Relaxed structures from a DFT study of Sn on Cd's site at the Te core of the 30° Shockley partial in CdTe (F-43m)

They can include metastable forms and reference structures, such as a clean host or a free molecule. Learned potentials proposed many of the starting structures, and made any amorphous part.

The defect in the dipole's cell (Cd287SnTe288), relaxed in r2SCAN:
576
Lattice="24.8616 -22.7179 1.0841 23.4425 22.7179 -1.3517 0 0 18.5481" pbc="T T T"
Cd 33.185 11.871 -0.67
Te 30.526 10.886 -0.553
Te 17.12 14.626 -0.551
Te 19.84 7.055 -0.482
Te 27.897 7.088 -0.45
Cd 30.55 8.063 -0.528
Te 22.49 10.854 -0.486
Cd 17.086 11.762 -0.547
Cd 25.166 11.806 -0.487
Te 25.177 14.644 -0.466
Cd 19.813 15.556 -0.473
Cd 27.855 15.611 -0.51
Cd 22.506 8.011 -0.441
Te 19.875 18.408 -0.394
Te 27.894 18.443 -0.428
Cd 22.572 19.372 -0.377
Te 17.488 3.117 -0.254
Te 25.325 3.299 -0.312
Cd 20.053 4.211 -0.266
Cd 27.974 4.257 -0.347
Te 22.876 -0.483 -0.103
Te 30.88 -0.511 -0.117
Cd 25.523 0.469 -0.115
Cd 33.488 0.516 -0.12
Te 20.357 -4.258 0.14
Te 28.424 -4.265 0.078
Cd 31.102 -3.351 0.115
Cd 23.014 -3.315 0.077
Cd 17.524 0.284 0.08
Te 36.617 -4.209 0.207
Te 17.767 -8.037 0.338
Cd 36.595 -7.096 0.323
Cd 15.055 -3.239 0.339
Cd 12.426 -7.082 0.609
Cd 39.326 -3.386 0.606
Te 9.744 -8.035 0.725
Te 12.414 -4.288 0.684
Cd 7.135 -3.289 0.844
Te 47.581 -0.5 0.845
Te 39.587 -0.506 0.902
Cd 44.937 0.468 0.909
Te 7.224 -0.458 0.96
Cd 4.592 0.498 1.077
Te 4.855 3.331 1.314
Cd 7.576 4.249 1.327
Cd 39.951 4.378 1.318
Te 7.662 7.103 1.417
Te 39.931 7.178 1.401
Te 13.164 3.188 1.537
Cd 10.389 7.96 1.511
Cd 37.231 0.759 1.568
Te 37.251 3.513 1.639
Cd 34.543 8.132 1.626
Te 34.537 10.939 1.64
Cd 13.066 11.785 1.638
Te 15.776 7.004 1.698
Cd 15.855 4.123 1.811
Te 31.907 7.116 1.788
Cd 18.445 7.966 1.819
Te 18.445 10.827 1.771
Te 26.515 10.872 1.831
Cd 21.126 11.772 1.829
Cd 29.185 11.838 1.771
Te 21.153 14.622 1.844
Te 29.189 14.665 1.801
Cd 31.944 4.297 1.876
Te 23.88 7.086 1.885
Cd 26.544 8.039 1.867
Cd 23.837 15.579 1.855
Te 23.891 18.421 1.935
Cd 26.578 19.398 1.898
Cd 13.616 0.319 1.974
Te 29.322 3.294 1.982
Cd 24.03 4.252 2.034
Te 21.388 3.291 2.069
Te 26.881 -0.49 2.213
Te 34.87 -0.502 2.21
Cd 21.553 0.458 2.225
Cd 29.526 0.468 2.187
Cd 24.393 -18.444 2.433
Te 24.382 -4.257 2.4
Te 32.494 -4.269 2.447
Cd 27.05 -3.325 2.385
Te 18.939 -0.544 2.376
Te 21.708 -19.421 2.508
Te 24.471 -15.608 2.519
Cd 27.159 -14.658 2.487
Te 27.175 -11.815 2.518
Cd 29.863 -10.888 2.528
Te 21.783 -8.03 2.547
Te 29.85 -8.037 2.495
Cd 24.454 -7.09 2.488
Cd 32.537 -7.133 2.548
Cd 19.033 -3.363 2.498
Cd 35.182 -3.372 2.489
Cd 19.176 -14.615 2.614
Te 35.248 -11.883 2.604
Cd 21.824 -10.856 2.563
Te 16.378 -4.293 2.624
Te 19.147 -11.799 2.659
Te 37.942 -8.056 2.654
Cd 16.424 -7.1 2.668
Cd 13.777 -10.855 2.843
Cd 40.639 -7.159 2.85
Te 13.759 -8.048 2.91
Te 40.693 -4.29 2.923
Cd 43.408 -3.37 3.01
Cd 11.135 -3.275 3.022
Cd 8.42 -7.075 3.052
Te 8.45 -4.258 3.139
Te 43.585 -0.52 3.215
Cd 8.586 0.532 3.247
Cd 40.977 0.514 3.227
Te 11.201 -0.469 3.301
Te 3.257 -0.478 3.386
Cd 0.612 0.479 3.441
Te 8.967 3.342 3.63
Te 41.178 3.316 3.621
Cd 38.594 8.116 3.734
Cd 11.751 4.167 3.793
Te 11.71 7.036 3.861
Te 35.908 7.213 3.935
Cd 35.859 4.419 3.972
Cd 14.411 7.931 4.011
Te 14.41 10.813 3.961
Cd 33.188 11.875 3.968
Cd 30.553 8.066 4.11
Te 30.528 10.889 4.085
Cd 17.09 11.756 4.085
Cd 25.157 11.803 4.149
Te 17.121 14.619 4.085
Cd 27.853 15.612 4.125
Te 17.232 3.27 4.223
Te 33.291 3.321 4.204
Te 19.821 7.065 4.156
Te 27.9 7.091 4.188
Cd 22.497 8.002 4.194
Te 22.481 10.847 4.151
Te 25.174 14.641 4.17
Cd 19.813 15.552 4.163
Te 19.872 18.404 4.242
Te 27.898 18.444 4.203
Cd 19.894 4.218 4.306
Cd 27.999 4.262 4.309
Cd 22.569 19.368 4.259
Te 25.357 3.294 4.366
Te 14.912 -0.507 4.493
Te 30.878 -0.508 4.522
Cd 25.547 0.463 4.534
Cd 33.487 0.517 4.518
Te 22.903 -0.49 4.56
Cd 17.532 0.46 4.644
Te 25.7 -19.405 4.745
Cd 28.397 -18.443 4.72
Te 28.42 -4.262 4.715
Cd 23.038 -3.319 4.727
Cd 31.098 -3.348 4.749
Cd 20.42 -18.432 4.831
Te 28.491 -15.599 4.8
Cd 31.195 -14.675 4.821
Cd 23.151 -14.645 4.841
Te 31.212 -11.821 4.848
Cd 25.83 -10.87 4.834
Te 25.805 -8.031 4.811
Cd 28.482 -7.106 4.805
Te 20.389 -4.283 4.818
Te 36.617 -4.213 4.841
Te 20.469 -15.605 4.925
Te 23.151 -11.812 4.881
Cd 33.915 -10.929 4.921
Te 33.914 -8.056 4.871
Cd 20.443 -7.105 4.882
Cd 15.035 -3.284 4.938
Cd 17.807 -10.86 4.99
Te 17.774 -8.046 4.983
Cd 36.594 -7.1 4.955
Te 15.128 -11.793 5.148
Cd 12.424 -7.084 5.242
Cd 39.326 -3.387 5.242
Te 12.401 -4.28 5.338
Te 9.743 -8.03 5.364
Cd 7.141 -3.288 5.464
Te 39.59 -0.508 5.54
Te 47.571 -0.504 5.48
Cd 44.93 0.467 5.545
Te 7.247 -0.454 5.567
Cd 4.61 0.501 5.704
Cd 12.495 0.301 5.807
Te 4.882 3.333 5.939
Cd 7.616 4.244 5.954
Cd 39.954 4.379 5.957
Te 39.933 7.179 6.041
Te 13.04 3.169 6.139
Te 7.66 7.1 6.059
Cd 37.235 0.759 6.206
Cd 10.383 7.953 6.198
Te 37.255 3.513 6.277
Cd 34.544 8.133 6.263
Te 34.539 10.94 6.276
Cd 13.065 11.783 6.261
Te 15.739 6.965 6.358
Te 31.908 7.116 6.426
Te 18.433 10.809 6.41
Cd 29.175 11.829 6.407
Te 29.179 14.656 6.437
Cd 15.748 4.064 6.5
Cd 31.952 4.298 6.521
Te 23.866 7.077 6.52
Cd 18.407 7.944 6.461
Cd 26.533 8.027 6.502
Te 26.506 10.862 6.466
Cd 21.113 11.76 6.466
Te 21.148 14.612 6.481
Cd 23.832 15.573 6.491
Cd 26.577 19.393 6.529
Te 21.28 3.298 6.644
Te 29.331 3.291 6.637
Cd 23.942 4.24 6.646
Te 23.889 18.416 6.569
Te 34.873 -0.5 6.846
Cd 21.527 0.467 6.85
Cd 29.532 0.465 6.833
Te 26.887 -0.494 6.869
Cd 27.058 -3.329 7.033
Te 18.891 -0.479 6.955
Te 21.699 -19.423 7.141
Cd 24.38 -18.442 7.061
Cd 27.154 -14.653 7.115
Te 29.849 -8.033 7.127
Cd 24.458 -7.092 7.134
Te 24.391 -4.258 7.056
Te 32.495 -4.266 7.079
Cd 35.182 -3.369 7.121
Cd 18.996 -3.307 7.102
Te 24.467 -15.607 7.151
Te 27.173 -11.812 7.15
Cd 21.827 -10.857 7.21
Cd 29.859 -10.882 7.157
Te 21.788 -8.031 7.206
Cd 32.536 -7.128 7.173
Cd 19.179 -14.615 7.255
Te 35.247 -11.886 7.251
Te 19.149 -11.799 7.303
Te 37.942 -8.058 7.286
Cd 16.426 -7.079 7.298
Te 16.359 -4.275 7.258
Cd 13.779 -10.85 7.477
Te 13.763 -8.043 7.541
Cd 40.639 -7.161 7.484
Te 40.693 -4.293 7.559
Cd 43.408 -3.371 7.647
Cd 8.409 -7.081 7.691
Cd 11.084 -3.219 7.652
Te 8.425 -4.266 7.774
Te 43.588 -0.521 7.856
Cd 8.643 0.423 7.883
Cd 40.98 0.514 7.865
Te 3.254 -0.482 8.002
Te 11.234 -0.486 8.135
Cd 0.609 0.477 8.068
Te 8.918 3.279 8.278
Te 41.182 3.316 8.26
Cd 38.596 8.123 8.372
Cd 11.693 4.032 8.466
Te 11.702 6.951 8.517
Cd 35.866 4.422 8.611
Te 35.91 7.216 8.572
Cd 14.369 7.944 8.639
Te 14.397 10.821 8.594
Cd 33.181 11.867 8.603
Cd 30.545 8.058 8.746
Te 30.521 10.882 8.72
Cd 17.082 11.754 8.718
Te 17.119 14.618 8.721
Te 33.3 3.319 8.844
Te 19.81 7.054 8.789
Te 27.89 7.083 8.823
Cd 22.485 7.996 8.83
Te 22.476 10.842 8.787
Cd 25.153 11.796 8.785
Te 25.168 14.635 8.806
Cd 19.812 15.551 8.798
Cd 27.846 15.606 8.761
Te 27.884 18.438 8.841
Te 17.186 3.235 8.871
Cd 19.842 4.203 8.929
Cd 27.954 4.253 8.936
Te 19.875 18.404 8.879
Cd 22.572 19.369 8.895
Te 14.864 -0.553 8.97
Te 25.303 3.295 8.979
Te 22.864 -0.476 9.195
Te 30.888 -0.514 9.162
Cd 25.516 0.466 9.169
Cd 33.495 0.515 9.158
Cd 28.38 -18.442 9.322
Cd 17.443 0.375 9.276
Te 25.688 -19.407 9.369
Te 28.48 -15.598 9.429
Cd 31.175 -14.661 9.445
Cd 28.492 -7.113 9.447
Te 28.432 -4.269 9.357
Te 20.352 -4.237 9.439
Cd 31.108 -3.354 9.39
Cd 23.014 -3.308 9.361
Cd 20.425 -18.434 9.472
Cd 23.157 -14.653 9.481
Te 23.16 -11.82 9.52
Te 31.206 -11.809 9.479
Cd 25.839 -10.876 9.476
Cd 33.903 -10.899 9.545
Te 25.814 -8.038 9.451
Te 33.911 -8.033 9.503
Cd 20.428 -7.063 9.517
Te 36.617 -4.203 9.475
Te 20.474 -15.608 9.563
Cd 17.806 -10.846 9.627
Te 17.767 -8.03 9.62
Cd 36.594 -7.088 9.581
Cd 15.043 -3.246 9.615
Te 15.128 -11.785 9.785
Cd 12.421 -7.087 9.874
Te 12.402 -4.294 9.942
Cd 39.328 -3.385 9.877
Te 9.739 -8.039 9.997
Cd 7.124 -3.292 10.104
Te 47.584 -0.503 10.119
Te 7.205 -0.46 10.202
Te 39.591 -0.505 10.177
Cd 44.94 0.467 10.183
Cd 4.574 0.492 10.335
Cd 7.516 4.266 10.53
Te 4.814 3.328 10.562
Cd 39.957 4.38 10.595
Te 7.639 7.115 10.68
Te 39.933 7.18 10.677
Cd 37.236 0.76 10.846
Te 13.084 3.174 10.845
Cd 10.353 7.999 10.782
Te 37.257 3.514 10.917
Cd 34.542 8.132 10.899
Te 34.537 10.94 10.912
Cd 13.053 11.817 10.883
Te 15.755 7.051 10.984
Te 18.441 10.836 11.047
Cd 29.172 11.825 11.043
Cd 15.722 4.19 11.114
Cd 31.942 4.296 11.149
Te 31.906 7.115 11.061
Cd 18.439 7.98 11.094
Cd 26.528 8.023 11.138
Te 26.503 10.858 11.102
Cd 21.125 11.773 11.104
Te 21.152 14.622 11.118
Te 29.175 14.653 11.073
Cd 23.837 15.578 11.129
Te 23.86 7.072 11.153
Te 23.89 18.42 11.208
Cd 26.577 19.397 11.171
Cd 13.609 0.309 11.275
Te 21.235 3.306 11.282
Te 29.321 3.289 11.254
Cd 23.908 4.232 11.279
Te 26.882 -0.495 11.49
Te 34.877 -0.502 11.488
Cd 21.49 0.475 11.494
Cd 29.527 0.464 11.462
Te 18.84 -0.45 11.617
Cd 24.396 -18.446 11.703
Te 24.387 -4.259 11.677
Te 32.5 -4.27 11.723
Cd 27.055 -3.329 11.662
Te 21.709 -19.423 11.78
Te 24.473 -15.611 11.793
Cd 27.162 -14.661 11.759
Te 27.18 -11.818 11.793
Cd 21.826 -10.855 11.839
Cd 29.868 -10.891 11.805
Te 21.787 -8.029 11.822
Te 29.855 -8.04 11.772
Cd 24.458 -7.092 11.765
Cd 32.542 -7.133 11.822
Cd 35.187 -3.373 11.763
Cd 18.996 -3.28 11.76
Cd 19.179 -14.614 11.89
Te 35.236 -11.852 11.871
Te 19.149 -11.798 11.935
Te 37.94 -8.031 11.917
Cd 16.421 -7.086 11.946
Te 16.365 -4.276 11.906
Cd 13.777 -10.849 12.116
Cd 40.643 -7.153 12.119
Te 13.757 -8.041 12.18
Te 40.696 -4.285 12.195
Cd 8.405 -7.091 12.324
Cd 43.412 -3.367 12.282
Cd 11.105 -3.321 12.284
Te 8.419 -4.275 12.407
Te 11.137 -0.51 12.49
Te 43.59 -0.518 12.491
Cd 8.531 0.521 12.508
Cd 40.981 0.515 12.501
Te 3.263 -0.48 12.661
Cd 0.617 0.477 12.715
Te 8.812 3.338 12.864
Te 41.185 3.317 12.897
Cd 11.537 4.202 12.977
Cd 38.594 8.12 13.008
Te 11.676 7.064 13.121
Cd 35.859 4.421 13.246
Te 35.907 7.214 13.208
Cd 14.355 8.026 13.241
Te 14.392 10.888 13.222
Cd 33.184 11.871 13.24
Te 19.825 7.073 13.424
Cd 30.547 8.061 13.382
Te 22.482 10.849 13.425
Te 30.524 10.884 13.356
Cd 17.093 11.772 13.36
Cd 25.159 11.801 13.422
Te 17.123 14.635 13.359
Te 25.173 14.64 13.444
Cd 19.817 15.561 13.436
Cd 27.852 15.61 13.399
Te 33.292 3.319 13.475
Te 27.893 7.085 13.458
Cd 22.506 8.004 13.47
Te 19.877 18.412 13.517
Te 27.892 18.442 13.479
Cd 22.574 19.372 13.534
Te 17.137 3.341 13.551
Te 25.318 3.293 13.588
Cd 19.855 4.23 13.605
Cd 27.966 4.255 13.561
Te 14.843 -0.479 13.812
Te 22.875 -0.483 13.807
Te 30.881 -0.511 13.796
Cd 25.524 0.464 13.794
Cd 33.489 0.516 13.793
Cd 17.461 0.492 13.946
Te 25.698 -19.407 14.018
Cd 28.394 -18.445 13.991
Te 28.426 -4.266 13.991
Cd 31.103 -3.351 14.026
Cd 23.025 -3.313 13.99
Cd 20.428 -18.434 14.107
Te 28.489 -15.602 14.077
Cd 31.191 -14.68 14.102
Cd 23.156 -14.65 14.116
Te 31.215 -11.824 14.126
Cd 25.837 -10.875 14.11
Te 33.916 -8.051 14.15
Te 25.811 -8.036 14.085
Cd 20.435 -7.086 14.142
Cd 28.488 -7.11 14.083
Te 20.371 -4.263 14.057
Te 36.619 -4.21 14.118
Te 20.473 -15.607 14.199
Te 23.157 -11.817 14.153
Cd 33.914 -10.923 14.204
Cd 36.595 -7.096 14.231
Cd 15.015 -3.262 14.214
Cd 17.806 -10.857 14.262
Te 17.772 -8.042 14.255
Te 15.126 -11.789 14.422
Cd 12.42 -7.085 14.514
Cd 39.329 -3.385 14.516
Te 9.738 -8.034 14.635
Te 12.386 -4.282 14.608
Cd 7.135 -3.296 14.742
Te 39.59 -0.505 14.812
Te 47.58 -0.501 14.758
Cd 44.936 0.468 14.821
Te 7.251 -0.463 14.859
Cd 12.295 0.252 15.003
Cd 4.614 0.494 14.985
Te 4.857 3.328 15.222
Cd 39.955 4.379 15.23
Te 12.738 3.097 15.264
Cd 7.584 4.241 15.257
Te 7.659 7.096 15.34
Te 39.932 7.179 15.313
Cd 37.234 0.759 15.48
Cd 10.382 7.951 15.487
Cd 34.541 8.133 15.536
Te 34.537 10.941 15.549
Te 37.254 3.513 15.551
Te 15.767 7.135 15.563
Cd 13.057 11.798 15.553
Te 31.905 7.116 15.698
Cd 18.474 8 15.737
Te 18.454 10.856 15.687
Te 26.509 10.863 15.739
Cd 21.138 11.789 15.743
Cd 29.178 11.828 15.681
Te 29.177 14.654 15.711
Cd 31.941 4.297 15.785
Te 23.873 7.078 15.794
Cd 26.539 8.029 15.777
Te 21.159 14.635 15.756
Cd 23.845 15.586 15.767
Te 23.896 18.426 15.846
Cd 26.585 19.399 15.81
Te 21.305 3.296 15.896
Te 29.319 3.291 15.887
Cd 23.963 4.239 15.897
Sn 15.585 4.103 15.985
Te 26.878 -0.492 16.124
Te 34.874 -0.502 16.122
Cd 21.513 0.46 16.112
Cd 29.524 0.466 16.098
Te 18.88 -0.49 16.209
Cd 24.392 -18.445 16.343
Te 24.385 -4.257 16.315
Cd 27.052 -3.326 16.299
Te 21.707 -19.422 16.418
Te 24.471 -15.609 16.429
Cd 27.159 -14.659 16.397
Te 27.177 -11.816 16.428
Cd 29.865 -10.889 16.439
Te 29.852 -8.038 16.406
Cd 24.456 -7.091 16.4
Te 32.496 -4.268 16.358
Cd 35.185 -3.372 16.4
Cd 18.99 -3.315 16.356
Cd 19.179 -14.616 16.527
Te 35.246 -11.887 16.533
Cd 21.826 -10.857 16.476
Te 21.786 -8.031 16.46
Cd 32.539 -7.13 16.455
Te 16.351 -4.274 16.521
Te 19.149 -11.8 16.573
Te 37.941 -8.045 16.567
Cd 16.421 -7.078 16.57
Cd 13.776 -10.847 16.751
Te 13.758 -8.04 16.817
Cd 40.64 -7.155 16.76
Te 40.694 -4.287 16.834
Cd 43.41 -3.367 16.922
Cd 11.077 -3.246 16.94
Cd 8.407 -7.088 16.966
Te 8.416 -4.274 17.053
Te 43.588 -0.518 17.129
Cd 40.978 0.514 17.138
Cd 8.653 0.406 17.183
Te 3.267 -0.478 17.291
Cd 0.619 0.478 17.349
Te 11.241 -0.518 17.43
Te 41.182 3.316 17.533
Te 8.89 3.265 17.573
Cd 38.593 8.121 17.644
Cd 11.669 3.994 17.719
Te 11.73 6.925 17.78
Te 35.907 7.215 17.844
Cd 35.858 4.421 17.881
Cd 14.393 7.95 17.915
Te 14.401 10.827 17.876
Te 33.291 3.32 18.111
Te 14.916 -0.545 18.243
Cd 28.396 -18.447 18.628
Te 25.699 -19.406 18.656
Cd 20.425 -18.434 18.746
Te 28.486 -15.602 18.713
Cd 31.184 -14.673 18.736
Cd 25.836 -10.874 18.747
Te 25.809 -8.035 18.721
Cd 28.487 -7.11 18.718
Te 20.473 -15.608 18.837
Cd 23.155 -14.65 18.754
Te 23.156 -11.817 18.79
Te 31.211 -11.819 18.761
Cd 33.909 -10.909 18.835
Te 33.912 -8.042 18.785
Cd 20.431 -7.08 18.778
Cd 17.804 -10.851 18.897
Te 15.125 -11.788 19.057
